| Compound | Space group | Case | Method | Remark | Result |
|---|---|---|---|---|---|
| the gas-phase dissociative electron attachment e⁻ + MoCl5(OH) → MoCl5⁻ + OH | - | - | ωB97M-V//ωB97X-D3(BJ) | not checked against measurements; far from the other functionals | 0 K thermochemical limit for the reaction -2.70 eV |
| Cu(dmap) adsorbed on Al-terminated θ-CuAl2(001) | - | dmap: 1-dimethylamino-2-propoxide | r2SCAN+rVV10//rev-vdW-DF2 | the same calculation in rev-vdW-DF2 missed its lab check | formation energy referenced to solid Cu and gas-phase CH$_4$, H$_2$O, NH$_3$ and H$_2$ 2.96 eV |
| Mn adatom on Cu(100) | - | - | transition-state theory on r2SCAN+rVV10 | this method missed its lab check on barriers | Γ$_{hop}$ per path in the easiest direction at 25 °C 340000 s⁻¹; Γ$_{hop}$ per path in the easiest direction at 100 °C 8.5e+06 s⁻¹; Γ$_{hop}$ per path in the easiest direction at 250 °C 3.4e+08 s⁻¹; Γ$_{hop}$ per path in the easiest direction at 400 °C 2.6e+09 s⁻¹ |
| bare TiN(100) | - | reaction HfCp(NMe2)3 → Hf(C5H5)(NMe2)2* + NMe2* (HfCp(NMe2)3 = (cyclopentadienyl)tris(dimethylamido)hafnium), 1.16 nm² cell | r2SCAN+rVV10 | crowded by its periodic images | d$_{TS}$(Hf–N) of the bond cleaved in the reaction 3.79 Å; lower limit of the transition-state imaginary frequency 168 cm-1; zero-point energy correction to the transition-state energy relative to the separated reactants 0.10 eV |
| MoCl$_3$Br⁺ → Cl⁺ + MoCl$_2$Br in the gas phase | - | - | ωB97M-V//ωB97X-D3(BJ) | not checked against measurements | fragmentation energy at 0 K 7.43 eV |
| wurtzite GaN | - | Cu incorporated on the Ga sublattice (Cu$_\text{Ga}$), 1 × 10²⁰ cm⁻³ defects in the -1 charge state, 1 unpaired electron each, excluding scattering by free carriers | HSE06 (partly with r2SCAN force constants) + T-matrix and Boltzmann transport | the same calculation in r2SCAN missed its lab check on dopants that give free carriers; the defect's scattering is probably a little low; leaves out scattering by the defect's spin or reorientation | κ$_L$ (⊥ c, 300 K) 76.8 W m-1 K-1; κ$_L$ ∥ c at 300 K 79.2 W m-1 K-1 |
| amorphous SiO$_2$ with 4.1 OH/nm² | - | reaction O-H* + MoCl5 → O-MoCl4* + HCl at a full inhibitor layer of acetic acid (bound by AcOH + OH* → C2H3O2* + H2O; 3.4 per nm²), at a gas pressure of 10 Pa, in a 1.45 nm² simulation cell | transition-state theory on rev-vdW-DF2//r2SCAN+rVV10 | not checked against measurements; one patch of a glass that a learned potential made; the slab has a lower form; with estimated vibrations | common logarithm of the forward reaction rate coefficient (per second, from the adsorbed state) at 400 °C -5.1 |
| SiGe:C (F-43m, N_C = 7.3×10²⁰ cm⁻³, 3.12% of Ge sites) | - | non-SOC calculation, ordered alloy host at its undoped r2SCAN lattice constants, periodic neutral impurity array | DFT-r2SCAN | not checked against measurements | relative conduction band velocity at E$_F$ assuming one electron per dopant (doped over undoped, with the dopant-array band-folding correction) 0.94; Bloch spectral weight of the unfolded CB where E$_F$ would lie if each dopant donated one electron 78 %; relative C weight in conduction-band states at the one-electron-per-dopant filling level 2.8 %; pre-doping CB weight on the replaced atom at E$_F$ for 1 e⁻ per dopant 1.6 % |
| InGaZnO$_4$ in a low-density amorphous state at 5.24 g/cm³ | - | In atom (bonded to 6 O at 2.06 to 2.34 Å), defect-free quenched configuration #3 | r2SCAN with semicore states | such values missed their lab check, which had only other elements; a learned potential made the glass; the sign means little, as η is near 1 | quadrupole coupling constant C_Q of ¹¹⁵In 249 MHz |
| SiHCl$_3$(ads) on Mo(110) | - | - | optB88-vdW//rev-vdW-DF2 | the same calculation in rev-vdW-DF2 missed its lab check on binding energies; some starts fell apart, so it may be short-lived | G$_{ads}$ (harmonic), 10 Pa, 200 °C 0.56 eV; G$_{ads}$ (harmonic), 10 Pa, 300 °C 0.80 eV; G$_{ads}$ (harmonic), 10 Pa, 400 °C 1.04 eV |
| argutite (GeO$_2$) | - | - | DFT-PBEsol | - | on-site force constant of O along the softest direction 6.3 eV/Å²; middle eigenvalue of the on-site force-constant matrix of O 20.3 eV/Å²; on-site spring constant k$_{max}$ of oxygen in the direction of greatest stiffness 27.6 eV/Å² |
| cubic Ir | Fm-3m | copper impurity atoms dissolved | PBEsol on r2SCAN geometries | the same calculation in r2SCAN missed its lab check on differences between solutes | equilibrium vacancy-mechanism diffusion activation energy Q, measured from its lowest-energy site 4.31 eV |